Co$_{3}$NiSi$_{8}$ [Cmmm] (at 8 GPa) was studied in PBE, where its computed E$_{g}$ equals 0.00 eV. Within PBE, AgPbN [P6$_{3}$mc] (on the lattice of AgSnN) is found to have a computed E$_{g}$ of 0.00 eV. An atomically thin sheet of HfSSe was studied in rSCAN, where its computed E$_{g}$ equals 1.03 eV. akimotoite (MgSiO3) [R-3] was studied in LDA, where its computed E$_{g}$ equals 6.36 eV. In experiments on MgSiO3 (enstatite, Pbca), the band gap is 8.8 eV (300 K, normal-incidence specular reflectance). ScMnCo [Amm2] (+2% biaxial strain in the (100) plane) was studied in PBE (remark: doubtful), where its computed E$_{g}$ equals 0.00 eV. Zr2TiSiO8 [I-4m2] (+2% biaxial strain in the (001) plane, other dimensions held) was studied in r²SCAN, where its computed E$_{g}$ equals 3.87 eV. La$_{5}$AlO$_{9}$ [P3m1] was studied in HSE06@PBE, where its computed E$_{g}$ equals 3.88 eV. Within WC, Cu$_{7}$AuIn$_{4}$ [P2/m] is found to have a computed E$_{g}$ of 0.00 eV.